DFT results

According to LDA, TaMg2S3 in P-3m1, No. 164 has a lowest ω_opt(Γ) (< 0 if imaginary) of 115.1 cm⁻¹.

At the PET-MAD-S 1.6 (machine-learned potential) level, Bi3Ba2Au8Sb in Pm, No. 6 (remark: doubtful: it relaxed to a cell whose proportions differ from the given one's by over 8%) shows a lowest ω_opt(Γ) (< 0 if imaginary) of 18.49 cm⁻¹.

At the PET-OMat-S (machine-learned potential) level, W4Ti5 in P-3m1, No. 164 shows a lowest ω_opt(Γ) (< 0 if imaginary) of 63.34 cm⁻¹.

According to PBEsol, ReUB3 in P63/mmc, No. 194 ((0001) in-plane biaxial strain of +3.6%) has a lowest ω_opt(Γ) (< 0 if imaginary) of 122.4 cm⁻¹.

According to PET-OMat-S (machine-learned potential), Ni3Pt3Fe2 in Cm, No. 8 has a lowest ω_opt(Γ) (< 0 if imaginary) of 56.62 cm⁻¹.

According to PBEsol, AlCo5 in P4/mmm, No. 123 has a lowest ω_opt(Γ) (< 0 if imaginary) of 126.9 cm⁻¹.

At the rVV10 level, W3ReSe7Te in P3m1, No. 156 shows a lowest ω_opt(Γ) (< 0 if imaginary) of 13.50 cm⁻¹.

According to SevenNet-l3i5 (machine-learned potential), Al6ScBP8 in P3m1, No. 156 has a lowest ω_opt(Γ) (< 0 if imaginary) of 21.64 cm⁻¹.

According to PET-OMat-S (machine-learned potential), Y2Ru3Au in R-3m has a lowest ω_opt(Γ) (< 0 if imaginary) of 70.38 cm⁻¹.

At the PET-MAD-S 1.6 (machine-learned potential) level, Al3P2As in P3m1 shows a lowest ω_opt(Γ) (< 0 if imaginary) of 80.16 cm⁻¹.

According to LDA, La2Cr2CSi2 in I4/mmm has a lowest ω_opt(Γ) (< 0 if imaginary) of 99.40 cm⁻¹.

According to PBEsol, Mn2CrSi in I4/mmm (remark: doubtful) has a lowest ω_opt(Γ) (< 0 if imaginary) of 109.8 cm⁻¹.

At the r²SCAN level, Zn4FeHf5 in P4/mmm, No. 123 shows a lowest ω_opt(Γ) (< 0 if imaginary) of 44.34 cm⁻¹.

According to PBEsol, BiPbPO6 in P312, No. 149 has a lowest ω_opt(Γ) (< 0 if imaginary) of 70.72 cm⁻¹.

At the PBEsol level, Au2SrBaS2F2 in P4mm, No. 99 shows a lowest ω_opt(Γ) (< 0 if imaginary) of -117.0 cm⁻¹.

At the PBEsol level, ZnPd3Sc2Si4 in P-4m2, No. 115 shows a lowest ω_opt(Γ) (< 0 if imaginary) of 79.85 cm⁻¹.